C15 CaIr$_{2}$ (#227)
functional: r²SCAN
bare plasma frequency ω$_{pl}$: 3.77 eV
RMS Fermi velocity: 4.10 ×10⁵ m/s
ρ·λ: 16.0 ×10⁻¹⁶ Ω m²
spin polarization of the current: 33 %

La$_{2}$Ni$_{3}$Si$_{6}$ (#65)
functional: r²SCAN
bare plasma frequency ω$_{pl}$: 3.88 eV
RMS Fermi velocity: 6.10 ×10⁵ m/s
ρ·λ: 21.9 ×10⁻¹⁶ Ω m²
plasma frequency along the direction where it is lowest: 2.01 eV
plasma frequency along the direction where it is highest: 4.54 eV
best-axis ρλ: 15.6 ×10⁻¹⁶ Ω m²

Ni$_{7}$GaSb$_{2}$ (#139)
functional: r²SCAN
bare plasma frequency ω$_{pl}$: 3.81 eV
RMS Fermi velocity: 3.79 ×10⁵ m/s
ρ·λ: 14.3 ×10⁻¹⁶ Ω m²
plasma frequency along the direction where it is lowest: 3.65 eV
plasma frequency along the direction where it is highest: 4.11 eV
best-axis ρλ: 13.4 ×10⁻¹⁶ Ω m²

La2SeS (Pmmn)
functional: r2SCAN+rVV10
bare plasma frequency ω$_{pl}$: 4.86 eV
RMS Fermi velocity: 6.34 ×10⁵ m/s
ρ·λ: 14.1 ×10⁻¹⁶ Ω m²
plasma frequency along the direction where it is lowest: 4.28 eV
plasma frequency along the direction where it is highest: 5.36 eV
best-axis ρλ: 12.1 ×10⁻¹⁶ Ω m²

Ga$_{2}$Al$_{2}$Sn (#139)
functional: r²SCAN
bare plasma frequency ω$_{pl}$: 6.99 eV
RMS Fermi velocity: 11.3 ×10⁵ m/s
ρ·λ: 11.9 ×10⁻¹⁶ Ω m²
plasma frequency along the direction where it is lowest: 5.92 eV
plasma frequency along the direction where it is highest: 7.47 eV
best-axis ρλ: 10.6 ×10⁻¹⁶ Ω m²

Cu$_{2}$MnIn (#225)
functional: r²SCAN
bare plasma frequency ω$_{pl}$: 7.17 eV
RMS Fermi velocity: 9.16 ×10⁵ m/s
ρ·λ: 9.79 ×10⁻¹⁶ Ω m²
spin polarization of the current: 53 %

HfPd5In4 (P4/mmm)
functional: r²SCAN
bare plasma frequency ω$_{pl}$: 5.24 eV
RMS Fermi velocity: 7.21 ×10⁵ m/s
ρ·λ: 13.7 ×10⁻¹⁶ Ω m²
plasma frequency along the direction where it is lowest: 3.29 eV
plasma frequency along the direction where it is highest: 5.98 eV
best-axis ρλ: 11.0 ×10⁻¹⁶ Ω m²

VWRh$_{2}$ (#123)
functional: r²SCAN
bare plasma frequency ω$_{pl}$: 7.17 eV
RMS Fermi velocity: 5.91 ×10⁵ m/s
ρ·λ: 6.08 ×10⁻¹⁶ Ω m²
plasma frequency along the direction where it is lowest: 7.14 eV
plasma frequency along the direction where it is highest: 7.23 eV
best-axis ρλ: 5.86 ×10⁻¹⁶ Ω m²

LaNiPdGa (#164)
functional: r²SCAN
bare plasma frequency ω$_{pl}$: 4.54 eV
RMS Fermi velocity: 5.25 ×10⁵ m/s
ρ·λ: 13.3 ×10⁻¹⁶ Ω m²
plasma frequency along the direction where it is lowest: 3.33 eV
plasma frequency along the direction where it is highest: 5.04 eV
best-axis ρλ: 11.1 ×10⁻¹⁶ Ω m²

Ag$_{2}$Zn$_{3}$Al$_{3}$ (#12)
functional: r²SCAN
bare plasma frequency ω$_{pl}$: 6.99 eV
RMS Fermi velocity: 10.8 ×10⁵ m/s
ρ·λ: 11.6 ×10⁻¹⁶ Ω m²
plasma frequency along the direction where it is lowest: 4.86 eV
plasma frequency along the direction where it is highest: 8.23 eV
best-axis ρλ: 8.71 ×10⁻¹⁶ Ω m²

Cs2RaZn3F12 (R-3m)
functional: r²SCAN
bare plasma frequency ω$_{pl}$: 0.92 eV
RMS Fermi velocity: 1.56 ×10⁵ m/s
ρ·λ: 94.2 ×10⁻¹⁶ Ω m²
plasma frequency along the direction where it is lowest: 0.13 eV
plasma frequency along the direction where it is highest: 1.13 eV
best-axis ρλ: 63.4 ×10⁻¹⁶ Ω m²

Mg$_{4}$AgZn$_{2}$ (#166)
functional: r²SCAN
bare plasma frequency ω$_{pl}$: 6.94 eV
RMS Fermi velocity: 10.7 ×10⁵ m/s
ρ·λ: 11.5 ×10⁻¹⁶ Ω m²
plasma frequency along the direction where it is lowest: 6.49 eV
plasma frequency along the direction where it is highest: 7.16 eV
best-axis ρλ: 10.7 ×10⁻¹⁶ Ω m²

CsRhIrSb$_{2}$ (#119)
functional: r2SCAN+rVV10
bare plasma frequency ω$_{pl}$: 3.11 eV
RMS Fermi velocity: 6.05 ×10⁵ m/s
ρ·λ: 31.2 ×10⁻¹⁶ Ω m²
plasma frequency along the direction where it is lowest: 1.70 eV
plasma frequency along the direction where it is highest: 3.61 eV
best-axis ρλ: 23.0 ×10⁻¹⁶ Ω m²

BiCrS$_{2}$ (#166)
functional: r²SCAN
bare plasma frequency ω$_{pl}$: 4.85 eV
RMS Fermi velocity: 12.3 ×10⁵ m/s
ρ·λ: 25.8 ×10⁻¹⁶ Ω m²
plasma frequency along the direction where it is lowest: 0.75 eV
plasma frequency along the direction where it is highest: 5.92 eV
best-axis ρλ: 17.3 ×10⁻¹⁶ Ω m²

Sc2NiGa3 (Cm)
functional: r²SCAN
bare plasma frequency ω$_{pl}$: 3.34 eV
RMS Fermi velocity: 3.90 ×10⁵ m/s
ρ·λ: 18.5 ×10⁻¹⁶ Ω m²
plasma frequency along the direction where it is lowest: 3.02 eV
plasma frequency along the direction where it is highest: 3.57 eV
best-axis ρλ: 16.0 ×10⁻¹⁶ Ω m²

NiIrSe$_{4}$ (#10)
functional: r2SCAN+rVV10
bare plasma frequency ω$_{pl}$: 3.17 eV
RMS Fermi velocity: 4.66 ×10⁵ m/s
ρ·λ: 24.8 ×10⁻¹⁶ Ω m²
plasma frequency along the direction where it is lowest: 2.06 eV
plasma frequency along the direction where it is highest: 3.91 eV
best-axis ρλ: 17.8 ×10⁻¹⁶ Ω m²